First-principles data

Within r²SCANh, Mg$_3$AsN [No. 74] is found to have a net spin moment of 0.0 μB/atom.
Within r²SCAN+rVV10, BeSnAsP [I212121] is found to have a net spin moment of 0.0 μB/atom.
Ga$_2$Zr$_9$C$_6$ [No. 10] was studied in r²SCAN, where its net spin moment equals 0.0 μB/atom.
TeO$_3$ (tellurium trioxide) [No. 167] was studied in r²SCAN, where its net spin moment equals 0.0 μB/atom.
Within r²SCAN, UV$_2$O$_8$ (uranyl metavanadate) [No. 62] is found to have a net spin moment of 0.0 μB/atom.
BaNb$_2$O$_6$ (barium metaniobate) [No. 147] was studied in r²SCAN, where its net spin moment equals 0.0 μB/atom.
Within r²SCAN, Al$_2$O$_3$ (alumina) [No. 33] is found to have a net spin moment of 0.0 μB/atom.
Within r²SCAN+rVV10, RhPt$_2$Bi$_2$Te$_4$ [No. 164] is found to have a net spin moment of 0.0 μB/atom.